DFT results

GaAlSi2As2 [P63mc]; an optimally tuned hybrid with spin-orbit coupling; theoretical E_gap 1.8 eV
Sc2TeS2 [Immm]; HSE06+D3; heat of formation -1.9 eV per atom